Simulation summary

scalar-relativistic PBE0 gives a neutral N atom interacting with a neutral Lu atom in vacuum (collision treated classically, repulsive wall only, lowest state found, as a function of relative translational energy) (remark: not checked against measurements) a momentum-transfer cross section (at 100 eV) of 2.59 Å², a momentum-transfer cross section (at 300 eV) of 1.62 Å², a momentum-transfer cross section (at 1000 eV) of 0.834 Å² and a momentum-transfer cross section (at 3000 eV) of 0.399 Å². scalar-relativistic MP2 gives a neutral Mg atom interacting with a neutral Ni atom in vacuum (collision treated classically, repulsive wall only, lowest state found, as a function of relative translational energy) (remark: not checked against measurements; less sure, as one determinant describes the pair poorly; far from CCSD(T), as second order isn't enough) a momentum-transfer cross section (at 100 eV) of 2.78 Å², a momentum-transfer cross section (at 300 eV) of 1.65 Å², a momentum-transfer cross section (at 1000 eV) of 0.781 Å² and a momentum-transfer cross section (at 3000 eV) of 0.359 Å². scalar-relativistic PBE0 predicts that a neutral Zn atom interacting with a neutral Cd atom in vacuum (collision treated classically, repulsive wall only, lowest state found, as a function of relative translational energy) (remark: not checked against measurements) has a momentum-transfer cross section (at 100 eV) of 4.45 Å², a momentum-transfer cross section (at 300 eV) of 2.82 Å², a momentum-transfer cross section (at 1000 eV) of 1.51 Å² and a momentum-transfer cross section (at 3000 eV) of 0.808 Å². scalar-relativistic ωB97M-V gives a neutral C atom interacting with a neutral Ga atom in vacuum (collision treated classically, repulsive wall only, lowest state found, as a function of relative translational energy) (remark: not checked against measurements) a momentum-transfer cross section (at 100 eV) of 2.11 Å², a momentum-transfer cross section (at 300 eV) of 1.15 Å², a momentum-transfer cross section (at 1000 eV) of 0.547 Å² and a momentum-transfer cross section (at 3000 eV) of 0.227 Å². scalar-relativistic r2SCAN predicts that a neutral Ta atom interacting with a neutral Ir atom in vacuum (collision treated classically, repulsive wall only, lowest state found, as a function of relative translational energy) (remark: not checked against measurements) has a momentum-transfer cross section (at 100 eV) of 5.05 Å², a momentum-transfer cross section (at 300 eV) of 3.50 Å², a momentum-transfer cross section (at 1000 eV) of 2.15 Å² and a momentum-transfer cross section (at 3000 eV) of 1.28 Å². scalar-relativistic ωB97M-V gives a neutral Mn atom interacting with a neutral Ta atom in vacuum (collision treated classically, repulsive wall only, lowest state found, as a function of relative translational energy) (remark: not checked against measurements) a momentum-transfer cross section (at 100 eV) of 3.78 Å², a momentum-transfer cross section (at 300 eV) of 2.54 Å², a momentum-transfer cross section (at 1000 eV) of 1.50 Å² and a momentum-transfer cross section (at 3000 eV) of 0.831 Å². scalar-relativistic LDA gives a neutral Ti atom interacting with a neutral Sr atom in vacuum (collision treated classically, repulsive wall only, lowest state found, as a function of relative translational energy) (remark: not checked against measurements) a momentum-transfer cross section (at 100 eV) of 4.06 Å², a momentum-transfer cross section (at 300 eV) of 2.48 Å², a momentum-transfer cross section (at 1000 eV) of 1.28 Å² and a momentum-transfer cross section (at 3000 eV) of 0.625 Å². scalar-relativistic r2SCAN gives a neutral N atom interacting with a neutral Xe atom in vacuum (collision treated classically, repulsive wall only, lowest state found, as a function of relative translational energy) (remark: not checked against measurements) a momentum-transfer cross section (at 100 eV) of 3.20 Å², a momentum-transfer cross section (at 300 eV) of 1.85 Å², a momentum-transfer cross section (at 1000 eV) of 0.873 Å² and a momentum-transfer cross section (at 3000 eV) of 0.388 Å². scalar-relativistic CCSD(T) predicts that a neutral Si atom interacting with a neutral Sb atom in vacuum (collision treated classically, repulsive wall only, lowest state found, as a function of relative translational energy) (remark: not checked against measurements) has a momentum-transfer cross section (at 100 eV) of 4.02 Å², a momentum-transfer cross section (at 300 eV) of 2.40 Å² and a momentum-transfer cross section (at 1000 eV) of 1.25 Å². scalar-relativistic MP2 gives a neutral Rb atom interacting with a neutral In atom in vacuum (collision treated classically, repulsive wall only, lowest state found, as a function of relative translational energy) (remark: not checked against measurements) a momentum-transfer cross section (at 100 eV) of 5.19 Å², a momentum-transfer cross section (at 300 eV) of 3.20 Å², a momentum-transfer cross section (at 1000 eV) of 1.79 Å² and a momentum-transfer cross section (at 3000 eV) of 0.938 Å². scalar-relativistic MP2 predicts that an isolated pair of neutral N and In atoms (lowest electronic state found, classical scattering by the repulsive part of the potential, by centre-of-mass energy) (remark: not checked against measurements) has a momentum-transfer cross section (at 100 eV) of 2.78 Å², a momentum-transfer cross section (at 300 eV) of 1.63 Å², a momentum-transfer cross section (at 1000 eV) of 0.812 Å² and a momentum-transfer cross section (at 3000 eV) of 0.363 Å². scalar-relativistic r2SCAN predicts that an isolated pair of neutral K and Zr atoms (lowest electronic state found, classical scattering by the repulsive part of the potential, by centre-of-mass energy) (remark: not checked against measurements) has a momentum-transfer cross section (at 100 eV) of 4.28 Å², a momentum-transfer cross section (at 300 eV) of 2.52 Å², a momentum-transfer cross section (at 1000 eV) of 1.27 Å² and a momentum-transfer cross section (at 3000 eV) of 0.606 Å². scalar-relativistic Hartree-Fock predicts that a neutral Zn atom interacting with a neutral I atom in vacuum (collision treated classically, repulsive wall only, lowest state found, as a function of relative translational energy) (remark: not checked against measurements) has a momentum-transfer cross section (at 100 eV) of 4.56 Å², a momentum-transfer cross section (at 300 eV) of 2.90 Å², a momentum-transfer cross section (at 1000 eV) of 1.63 Å² and a momentum-transfer cross section (at 3000 eV) of 0.850 Å². scalar-relativistic Hartree-Fock gives an isolated pair of neutral B and Cs atoms (lowest electronic state found, classical scattering by the repulsive part of the potential, by centre-of-mass energy) (remark: not checked against measurements; the basis may hold a barely bound electron too tightly) a momentum-transfer cross section (at 1000 eV) of 0.747 Å² and a momentum-transfer cross section (at 3000 eV) of 0.310 Å². scalar-relativistic ωB97M-V gives an isolated pair of neutral S and La atoms (lowest electronic state found, classical scattering by the repulsive part of the potential, by centre-of-mass energy) (remark: not checked against measurements) a momentum-transfer cross section (at 100 eV) of 4.64 Å², a momentum-transfer cross section (at 300 eV) of 2.77 Å², a momentum-transfer cross section (at 1000 eV) of 1.36 Å² and a momentum-transfer cross section (at 3000 eV) of 0.657 Å². scalar-relativistic PBE0 gives a neutral Al atom interacting with a neutral Se atom in vacuum (collision treated classically, repulsive wall only, lowest state found, as a function of relative translational energy) (remark: not checked against measurements) a momentum-transfer cross section (at 100 eV) of 3.32 Å² and a momentum-transfer cross section (at 300 eV) of 1.89 Å². scalar-relativistic Hartree-Fock predicts that a neutral Sc atom interacting with a neutral Kr atom in vacuum (collision treated classically, repulsive wall only, lowest state found, as a function of relative translational energy) (remark: not checked against measurements) has a momentum-transfer cross section (at 100 eV) of 4.49 Å², a momentum-transfer cross section (at 300 eV) of 2.56 Å², a momentum-transfer cross section (at 1000 eV) of 1.24 Å² and a momentum-transfer cross section (at 3000 eV) of 0.598 Å². scalar-relativistic r2SCAN predicts that a neutral Al atom interacting with a neutral Hf atom in vacuum (collision treated classically, repulsive wall only, lowest state found, as a function of relative translational energy) (remark: not checked against measurements) has a momentum-transfer cross section (at 100 eV) of 3.91 Å², a momentum-transfer cross section (at 300 eV) of 2.32 Å², a momentum-transfer cross section (at 1000 eV) of 1.18 Å² and a momentum-transfer cross section (at 3000 eV) of 0.597 Å². scalar-relativistic MP2 predicts that a neutral B atom interacting with a neutral Zr atom in vacuum (collision treated classically, repulsive wall only, lowest state found, as a function of relative translational energy) (remark: not checked against measurements) has a momentum-transfer cross section (at 100 eV) of 2.39 Å², a momentum-transfer cross section (at 300 eV) of 1.34 Å², a momentum-transfer cross section (at 1000 eV) of 0.601 Å² and a momentum-transfer cross section (at 3000 eV) of 0.252 Å². scalar-relativistic LDA predicts that a neutral K atom interacting with a neutral Te atom in vacuum (collision treated classically, repulsive wall only, lowest state found, as a function of relative translational energy) (remark: not checked against measurements) has a momentum-transfer cross section (at 100 eV) of 4.83 Å², a momentum-transfer cross section (at 300 eV) of 2.86 Å², a momentum-transfer cross section (at 1000 eV) of 1.43 Å² and a momentum-transfer cross section (at 3000 eV) of 0.703 Å². scalar-relativistic PBE0 gives a neutral Nb atom interacting with a neutral Hf atom in vacuum (collision treated classically, repulsive wall only, lowest state found, as a function of relative translational energy) (remark: not checked against measurements) a momentum-transfer cross section (at 100 eV) of 4.74 Å², a momentum-transfer cross section (at 300 eV) of 3.17 Å², a momentum-transfer cross section (at 1000 eV) of 1.85 Å² and a momentum-transfer cross section (at 3000 eV) of 1.04 Å². scalar-relativistic LDA gives a neutral Na atom interacting with a neutral Tc atom in vacuum (collision treated classically, repulsive wall only, lowest state found, as a function of relative translational energy) (remark: not checked against measurements) a momentum-transfer cross section (at 100 eV) of 3.36 Å², a momentum-transfer cross section (at 300 eV) of 1.92 Å², a momentum-transfer cross section (at 1000 eV) of 0.955 Å² and a momentum-transfer cross section (at 3000 eV) of 0.451 Å². scalar-relativistic MP2 predicts that a neutral P atom interacting with a neutral Cs atom in vacuum (collision treated classically, repulsive wall only, lowest state found, as a function of relative translational energy) (remark: not checked against measurements) has a momentum-transfer cross section (at 100 eV) of 4.75 Å², a momentum-transfer cross section (at 300 eV) of 2.76 Å² and a momentum-transfer cross section (at 1000 eV) of 1.35 Å². scalar-relativistic CCSD(T) gives a neutral Si atom interacting with a neutral Ga atom in vacuum (collision treated classically, repulsive wall only, lowest state found, as a function of relative translational energy) (remark: not checked against measurements) a momentum-transfer cross section (at 100 eV) of 3.07 Å². scalar-relativistic LDA gives a neutral Xe atom interacting with a neutral Au atom in vacuum (collision treated classically, repulsive wall only, lowest state found, as a function of relative translational energy) (remark: not checked against measurements) a momentum-transfer cross section (at 100 eV) of 5.84 Å², a momentum-transfer cross section (at 300 eV) of 3.89 Å², a momentum-transfer cross section (at 1000 eV) of 2.29 Å² and a momentum-transfer cross section (at 3000 eV) of 1.28 Å². scalar-relativistic ωB97M-V gives a neutral Co atom interacting with a neutral Ir atom in vacuum (collision treated classically, repulsive wall only, lowest state found, as a function of relative translational energy) (remark: not checked against measurements) a momentum-transfer cross section (at 100 eV) of 4.05 Å², a momentum-transfer cross section (at 300 eV) of 2.68 Å², a momentum-transfer cross section (at 1000 eV) of 1.58 Å² and a momentum-transfer cross section (at 3000 eV) of 0.889 Å². scalar-relativistic LDA gives an isolated pair of neutral Ru and Tl atoms (lowest electronic state found, classical scattering by the repulsive part of the potential, by centre-of-mass energy) (remark: not checked against measurements) a momentum-transfer cross section (at 100 eV) of 5.51 Å², a momentum-transfer cross section (at 300 eV) of 3.60 Å², a momentum-transfer cross section (at 1000 eV) of 2.09 Å² and a momentum-transfer cross section (at 3000 eV) of 1.18 Å². scalar-relativistic PBE0 predicts that a neutral Sb atom interacting with a neutral Ba atom in vacuum (collision treated classically, repulsive wall only, lowest state found, as a function of relative translational energy) (remark: not checked against measurements) has a momentum-transfer cross section (at 100 eV) of 6.32 Å², a momentum-transfer cross section (at 300 eV) of 3.90 Å², a momentum-transfer cross section (at 1000 eV) of 2.15 Å² and a momentum-transfer cross section (at 3000 eV) of 1.14 Å². scalar-relativistic PBE0 gives a neutral Sn atom interacting with a neutral Ta atom in vacuum (collision treated classically, repulsive wall only, lowest state found, as a function of relative translational energy) (remark: not checked against measurements) a momentum-transfer cross section (at 100 eV) of 5.54 Å², a momentum-transfer cross section (at 300 eV) of 3.57 Å², a momentum-transfer cross section (at 1000 eV) of 2.05 Å² and a momentum-transfer cross section (at 3000 eV) of 1.15 Å². scalar-relativistic r2SCAN predicts that a neutral Mg atom interacting with a second neutral Mg atom in vacuum (collision treated classically, repulsive wall only, lowest state found, as a function of relative translational energy) (remark: not checked against measurements) has a momentum-transfer cross section (at 100 eV) of 2.39 Å², a momentum-transfer cross section (at 300 eV) of 1.33 Å², a momentum-transfer cross section (at 1000 eV) of 0.533 Å² and a momentum-transfer cross section (at 3000 eV) of 0.212 Å². scalar-relativistic r2SCAN gives a neutral Nb atom interacting with a neutral Cd atom in vacuum (collision treated classically, repulsive wall only, lowest state found, as a function of relative translational energy) (remark: not checked against measurements) a momentum-transfer cross section (at 100 eV) of 5.07 Å², a momentum-transfer cross section (at 300 eV) of 3.19 Å², a momentum-transfer cross section (at 1000 eV) of 1.82 Å² and a momentum-transfer cross section (at 3000 eV) of 0.983 Å². scalar-relativistic r2SCAN gives a neutral Ni atom interacting with a neutral Re atom in vacuum (collision treated classically, repulsive wall only, lowest state found, as a function of relative translational energy) (remark: not checked against measurements) a momentum-transfer cross section (at 100 eV) of 4.03 Å², a momentum-transfer cross section (at 300 eV) of 2.67 Å², a momentum-transfer cross section (at 1000 eV) of 1.57 Å² and a momentum-transfer cross section (at 3000 eV) of 0.887 Å².